bcc Ta, substitutional iron, 1 out of 32; PBE; average DOS within approximately ±0.4 eV of the Fermi level: 1.207 states/eV per atom
copper indium telluride CuIn$_2$Te$_4$ (space group I-4), substitutional mercury impurity at the indium site (site 1 of 2), 1 out of 10; PBEsol (remark: doubtful); average DOS within approximately ±0.4 eV of the Fermi level: 0.472 states/eV per atom
tr3-CaSi$_2$; PBEsol+D3(BJ) (remark: doubtful); average DOS within approximately ±0.4 eV of the Fermi level: 0.227 states/eV per atom
Ge$_{18}$SnC$_5$ (space group P31m); LAK; average DOS within approximately ±0.4 eV of the Fermi level: 0.101 states/eV per atom
MnP-type PdSi (space group Pnma), Sb substituting for Si, 1 in 16; PBEsol; average DOS within approximately ±0.4 eV of the Fermi level: 0.291 states/eV per atom
nickel iridium silicide NiIrSi$_2$ (space group Pmn2$_1$), substitutional copper impurity at the iridium site, x_Cu = 12.5%; PBEsol; average DOS within approximately ±0.4 eV of the Fermi level: 0.223 states/eV per atom
sodium barium gallium phosphide NaBaGa$_3$P$_4$ (space group P-43m); PBEsol (remark: doubtful); average DOS within approximately ±0.4 eV of the Fermi level: 0.167 states/eV per atom
niobium selenide Nb$_5$Se$_4$ (space group I4/m), neutral interstitial niobium, supercell of 27 atoms; LAK; average DOS within approximately ±0.4 eV of the Fermi level: 0.490 states/eV per atom
hafnium zirconium tantalum nitride Hf$_2$ZrTa$_3$N$_6$ (space group P3m1), neutral hafnium vacancy defect (site 2 of 2), supercell of 48 atoms; r²SCAN+D3(BJ); average DOS within approximately ±0.4 eV of the Fermi level: 0.240 states/eV per atom
Ga2AlN2As (space group P3m1); PBEsol; average DOS within approximately ±0.4 eV of the Fermi level: 0.173 states/eV per atom
TaAs (space group P-6m2), C substituting for As, under +1.5% of biaxial strain in the (0001) plane, 12.5% C; PW91; average DOS within approximately ±0.4 eV of the Fermi level: 0.349 states/eV per atom
tantalum niobium carbide TaNbC (space group P3m1), substitutional phosphorus impurity at the carbon site, 1 out of 9; AM05; average DOS within approximately ±0.4 eV of the Fermi level: 0.406 states/eV per atom
magnesium silver antimonide Mg$_{14}$AgSb (space group P-6m2), neutral magnesium vacancy defect (next to 2 Ag and 10 Mg), supercell of 32 atoms; MS2; average DOS within approximately ±0.4 eV of the Fermi level: 0.385 states/eV per atom
fluorite-type Al$_2$Cu; RPBE; average DOS within approximately ±0.4 eV of the Fermi level: 0.286 states/eV per atom
WMo3N4 (space group P-3m1), Sb substituting for W, 1 in 4; LDA; average DOS within approximately ±0.4 eV of the Fermi level: 0.384 states/eV per atom
Sc6NiTe2 (space group P31m), Br substituting for Te, 1 in 6; vdW-DF-cx; average DOS within approximately ±0.4 eV of the Fermi level: 1.054 states/eV per atom
TaHf$_5$CN$_5$ (space group P3m1); r2SCAN (remark: doubtful); average DOS within approximately ±0.4 eV of the Fermi level: 0.301 states/eV per atom
A15 V$_3$Ir, substitutional iron impurity at the iridium site, 1 out of 8; r2SCAN; average DOS within approximately ±0.4 eV of the Fermi level: 0.661 states/eV per atom
Si3CGe2 (space group Cm), B substituting for C (site 1 of 2), 1 in 6; PBEsol; average DOS within approximately ±0.4 eV of the Fermi level: 0.095 states/eV per atom
Be$_{12}$Ta intermetallic (space group C2/m); revPBE; average DOS within approximately ±0.4 eV of the Fermi level: 0.181 states/eV per atom
Si-II, (001) surface plane, film thickness 6.6 Å; PBEsol; average DOS within approximately ±0.4 eV of the Fermi level: 0.396 states/eV per atom
TiNb$_3$C$_2$N$_2$ (space group P-6m2), neutral nitrogen vacancy defect, supercell of 32 atoms; PBE; average DOS within approximately ±0.4 eV of the Fermi level: 0.432 states/eV per atom
IrCo$_2$NiAl$_4$ intermetallic (space group Pmm2); r2SCAN; average DOS within approximately ±0.4 eV of the Fermi level: 0.291 states/eV per atom; degree of spin polarisation around E$_F$: 27.56 %; maximum site-projected spin moment: 0.883 μ_B
pyrite-type PtSb$_2$ (space group Pa-3); PBE; average DOS within approximately ±0.4 eV of the Fermi level: 0.201 states/eV per atom